Formula; Symmetry; System; Theory; Remark; Result
Sc2In2S; R-3m; -0.5% axial strain in the [11-20] direction; DFT (r2SCAN); -; "lattice parameter a 3.529 Å; c-axis length 31.45 Å; density ρ 5.180 g/cm³; average nearest-neighbor distance 2.644 Å; shortest Sc–X distance (X in the first shell) 2.527 Å; longest Sc bond length in the first coordination shell 2.530 Å"
FeAsF6; R-3; -; MACE-MPA-0 (machine-learned potential); "not the ground state; doubtful: it relaxed to a cell whose proportions differ from the given one's by over 8%"; bulk elastic modulus 75 GPa
Ti4PtAg; P4/mmm; -; hybrid DFT (HSE06); without LO-TO splitting; highest optical phonon frequency at Γ 337 cm-1
AuNO2F6; P2/m; under an applied pressure of 2 GPa; B3LYP; -; calculated smallest direct gap 4.336 eV